Calculated properties

Y-doped antipolar orthorhombic Pbca Hf0.5Zr0.5O2 with 12.5% Y on the cation sites and 3.12% charge-compensating O vacancies on the O sites, coherent with the (001) plane of the polar phase at -2% biaxial strain, in its own most stable orientation, one SQS supercell (Hf14Zr14Y4O62)
functional: r2SCAN+rVV10
Bader charge of Y (average): 2.25 e
Bader charge of Hf (average): 2.72 e
Bader charge of Zr (average): 2.68 e
Bader charge of O (average): -1.36 e

Y-doped, O-deficient tetragonal ZrO2 (P42/nmc) with Y on 12.5% of cation sites and compensating vacancies on 3.12% of O sites, coherent with the (001) plane of the polar phase at 0% biaxial strain, in its own most stable orientation, one SQS supercell (Zr28Y4O62)
functional: r2SCAN+rVV10
remark: the tetragonal cell is distorted, and is tetragonal only on average
Bader charge of Y (average): 2.26 e
Bader charge of Zr (average): 2.69 e
Bader charge of O (average): -1.36 e

P21/c monoclinic phase of HfO2 with Y dopants on 12.5% of cation sites and W co-dopants on 6.25%, stress-free, Hf26Y4W2O64 SQS supercell, one configuration
functional: r2SCAN+rVV10
Bader charge of Y (average): 2.24 e
Bader charge of Hf (average): 2.72 e
Bader charge of W (average): 3.13 e
Bader charge of O (average): -1.34 e

polar orthorhombic (Pca21) HfO2 with Y on 6.25% of the cation sites and compensating vacancies on 1.56% of the O sites, coherent with the (001) plane of the polar phase at -2% biaxial strain, in its own most stable orientation, one SQS supercell (Hf30Y2O63)
functional: r2SCAN+rVV10
Bader charge of Y (average): 2.23 e
Bader charge of Hf (average): 2.73 e
Bader charge of O (average): -1.37 e